First-principles data

With optB88-vdW//rev-vdW-DF2, we obtain for the reaction PtI2* → PtI* + I* on Pt(111) (remark: this method puts whole depositions too far uphill) a reaction energy (each species adsorbed separately) of 0.06 eV.
With rev-vdW-DF2, we obtain for CH3F(ads) → CH3(ads) + F(ads) on Al/Cu-terminated θ-CuAl2(101) (remark: not checked against measurements) a reaction energy (each species adsorbed separately) of -2.18 eV.
With optB88-vdW//rev-vdW-DF2, we obtain for the reaction SiHBr3* → SiHBr2* + Br* on Si-terminated HfSi(210) (axes b < c < a) (remark: not checked against measurements) a reaction energy (each species adsorbed separately) of -1.06 eV.
With r²SCAN+rVV10//rev-vdW-DF2, we obtain for the reaction Rh(CH2CHCHCH2)(Cp)* → Rh(CH2CHCHCH)(Cp)* + H* on Rh(100) (remark: this method puts whole depositions too far uphill; an adsorbate's ring lies on the surface, and has nearly left its metal) a reaction energy (each species adsorbed separately) of -0.40 eV.